First-principles data

Compound, Theory, Minimum adsorbate–surface C–Ti distance [Å], d_max(C-H) within the adsorbate [Å], C–C bond length in the adsorbate [Å]
CH₂CHCH₂ on N/Ti-terminated TiN(100), rev-vdW-DF2, 2.41, 1.10, 1.40